r²SCAN on r²SCAN+rVV10 geometries predicts that a surface Hf atom (bonded to 6 O, and to F of the adsorbate; 1.6 Å below the adsorbate-free surface's top heavy atom) beside reacted F2 (split into F (on N) and F (on Hf)) on aminated monoclinic HfO<sub>2</sub>(001) with 3.8 × 10¹⁴ cm⁻² bridging NH<sub>2</sub> and 3.8 × 10¹⁴ cm⁻² bridging OH (surface coverage 0.95 nm⁻²) (remark: the surface is metastable, as it has a lower form; other products may be lower) has an atoms-in-molecules (AIM) charge on Hf in the ground state of 2.66 e and a Bader charge of Hf with the core hole (hole charge included) of 2.81 e.